According to HSE06+D3(BJ), trigonal ReMoS3Te [P3m1, trigonal] (at 6 GPa) has a calculated electronic band gap of 0.00 eV.